When one carbon atom introduced into the amorphous Ta₅₀Si₂₀N₃₀ structure (lowest-energy site, averaged over cells) is calculated with r2SCAN (remark: a most stable site has a host atom moved to another place, and a lower one may have been missed; a learned potential made the glass), the shortest C–host distance is 2.11 angstrom and the number of nearest neighbors of C is 6.